First-principles data

r²SCAN with HSE06 band edges run on rutile MgF2 (#136), Ge atom occupying a Mg lattice site (remark: an unsure finite-size correction; the host's gap may be too narrow) finished: ε(2+/0) − E_v = 4.32 eV, E_c − ε(2+/0) = 5.15 eV
r2SCAN run on Si2N2O (#36), Ti atom occupying a Si lattice site, lowest-energy structure taken separately for each charge (remark: not checked against measurements) finished: ε(0/−) − E_v = 3.92 eV, pressure coefficient of ε(0/-1) − E_V = 31 meV/GPa, d(E_C − E_T)/dp, 0/-1 level = 35 meV/GPa
r²SCAN with HSE06 band edges + a hydrogenic model with r²SCAN's band mass run on InN, Mg atom occupying an In lattice site (remark: an unsure finite-size correction; this method missed its lab check) finished: ε(0/−) − E_v = 0.05 eV, E_c − ε(0/−) = 0.63 eV; vs experimental value: InN (P63mc): defect level above the valence band = 61 meV (for Mg, acceptor, approximate, low temperature, partially carrier-compensated layers, photoluminescence), defect level above the valence band = 0.06 eV (for Mg, acceptor)
r²SCAN with HSE06 band edges + a hydrogenic model with r²SCAN's band mass run on Zn2SnO4 (P4122), Ga on Zn's site, on the 4a site with 6 O neighbours at a mean 2.13 Å (remark: the host's gap may be too narrow; this method missed its lab check) finished: ε(+/0) − E_v = 3.24 eV, E_c − ε(+/0) = 0.03 eV
G0W0 from r²SCAN + r²SCAN relaxation energies run on 4H-SiC, W atom occupying a C lattice site, Wyckoff 2b site, 4-fold coordinated by Si, mean neighbour distance 1.88 Å (remark: spin-orbit coupling matters here, and is left out; less sure for a partly filled d or f shell; an unsure finite-size correction; the host's gap may be too narrow; not converged with the cell's size; not checked against measurements) finished: ε(3+/2+) − E_v = 0.71 eV
HSE06 run on Si, Pt on a lattice site neighboring a H interstitial, total magnetic moment 0 μB for q = +1 and 1 μB for q = 0 finished: ε(+/0) − E_v = 0.33 eV, E_c − ε(+/0) = 0.82 eV
HSE06 + a hydrogenic model with r²SCAN's band mass run on corundum-type Ga2O3, Zr atom occupying a Ga lattice site (remark: less sure for a partly filled d or f shell; the host's gap may be too narrow; this method missed its lab check) finished: ε(+/0) − E_v = 4.62 eV, E_c − ε(+/0) = 0.02 eV
HISS run on GaN, Li atom occupying a Ga lattice site neighboring a H interstitial, total magnetic moment 2 μB for q = +1 and 1 μB for q = 0 (remark: this method missed its lab check) finished: ε(+/0) − E_v = 0.46 eV, E_c − ε(+/0) = 3.60 eV